DFT results

DFT (PBEsol) run on tetragonal MoMnN (space group No. 119) finished: magnetic moment = 0.7 Bohr magnetons per atom
DFT-LDA run on rhombohedral manganese monotelluride (space group No. 166) finished: magnetic moment = 0.0 Bohr magnetons per atom
DFT (PBEsol) run on PtNi2Fe3 (space group P3m1) finished: magnetic moment = 1.6 Bohr magnetons per atom
HSE06 hybrid DFT run on rhombohedral K3NaCrCl6 (space group No. 166) finished: magnetic moment = 0.4 Bohr magnetons per atom